When NbCrSi (niobium chromium silicide) (P-62m) is calculated with DFT (r2SCAN), the ρ_calc is 6.53 g/cm3, the cohesive energy of the solid is 5.33 eV per atom and the total DOS at the Fermi energy is 0.48 per eV per atom. Experimentally, it has a density of 6.6 g/cm³ (Fe2P type, direct density measurement).
We ran DFT (r2SCAN) on ThAsN (I4/mmm) and found that its ρ_calc is 8.42 g/cm3, its energy relative to competing phases is 38 meV/atom, its cohesive energy of the solid is 6.04 eV per atom and its total DOS at the Fermi energy is 0.24 per eV per atom.